compound  space group  system  theory  remark  result
SnSiO4  Pmn21  (100) surface, 6.0 Å film  DFT-PBE  -  nearest-neighbor distance averaged over all atoms 1.779 Å; geometric slab thickness excluding atomic radii 6.100 Å; shortest interatomic distance 1.646 Å
BaCaZr2O6  Imm2, No. 44  (100) face, 5.8 Å film  DFT-PBEsol  -  nearest-neighbor distance averaged over all atoms 2.066 Å; geometric slab thickness excluding atomic radii 4.640 Å; shortest interatomic distance 1.927 Å
Si2CGe  P3m1, No. 156  (11-20) face, 5.1 Å film  DFT-PBEsol  -  nearest-neighbor distance averaged over all atoms 1.988 Å; geometric slab thickness excluding atomic radii 4.580 Å; shortest interatomic distance 1.791 Å
RhCo  R-3m, No. 166  (11-20) face, 6.5 Å film  DFT-PBEsol  -  nearest-neighbor distance averaged over all atoms 2.459 Å; geometric slab thickness excluding atomic radii 5.091 Å; shortest interatomic distance 2.369 Å
CuPt-ordered InAs0.5Sb0.5  R3m, No. 160  (11-20) face, 4.5 Å film  DFT-PBEsol  -  nearest-neighbor distance averaged over all atoms 2.647 Å; geometric slab thickness excluding atomic radii 3.094 Å; shortest interatomic distance 2.593 Å
Ta2W  Fmmm, No. 69  (100) face, 8.1 Å film  DFT-PBEsol  -  nearest-neighbor distance averaged over all atoms 2.643 Å; geometric slab thickness excluding atomic radii 6.215 Å; shortest interatomic distance 2.592 Å
CrSiTe3  R-3, No. 148  isolated sheet, 2 layers  rev-vdW-DF2  -  nearest-neighbor distance averaged over all atoms 2.538 Å; separation of the outermost nuclei along the surface normal 10.29 Å; mean layer spacing 6.845 Å
keatite (SiO2)  P43212, No. 96  (001) face, 4.6 Å film  DFT-PBEsol  -  nearest-neighbor distance averaged over all atoms 1.584 Å; geometric slab thickness excluding atomic radii 4.207 Å; shortest interatomic distance 1.539 Å
MoCoNiCu  I-4m2, No. 119  (100) face, 3.6 Å film  DFT-PBE  -  nearest-neighbor distance averaged over all atoms 2.368 Å; geometric slab thickness excluding atomic radii 3.068 Å; shortest interatomic distance 2.311 Å
AgInTe2  R-3m, No. 166  (11-20) face, 8.4 Å film  DFT-PBEsol  -  nearest-neighbor distance averaged over all atoms 2.813 Å; geometric slab thickness excluding atomic radii 6.471 Å; shortest interatomic distance 2.784 Å
Ca3GaAl2Sb  Imm2, No. 44  (100) face, 8.6 Å film  DFT-PBE  -  nearest-neighbor distance averaged over all atoms 2.849 Å; geometric slab thickness excluding atomic radii 7.434 Å; shortest interatomic distance 2.521 Å
CuPt-ordered Ga0.5Al0.5As  -  (11-20) face, 12.1 Å film  DFT-PBEsol  -  nearest-neighbor distance averaged over all atoms 2.448 Å; geometric slab thickness excluding atomic radii 10.55 Å; shortest interatomic distance 2.429 Å
BiSbTe3  Immm, No. 71  (100) face, 6.8 Å film  DFT-PBE  -  nearest-neighbor distance averaged over all atoms 3.030 Å; geometric slab thickness excluding atomic radii 5.649 Å; shortest interatomic distance 2.854 Å
In3AsSb2  Imm2, No. 44  (100) face, 9.2 Å film  DFT-PBE  -  nearest-neighbor distance averaged over all atoms 2.734 Å; geometric slab thickness excluding atomic radii 7.629 Å; shortest interatomic distance 2.655 Å
CoCuAl  F-43m, No. 216  (110) face, 5.9 Å film  DFT-PBE  doubtful  nearest-neighbor distance averaged over all atoms 2.365 Å; geometric slab thickness excluding atomic radii 4.613 Å; shortest interatomic distance 2.276 Å
NiFe  Pmma, No. 51  (001) face, 17.2 Å film  DFT-r2SCAN  -  nearest-neighbor distance averaged over all atoms 2.452 Å; geometric slab thickness excluding atomic radii 15.52 Å; shortest interatomic distance 2.411 Å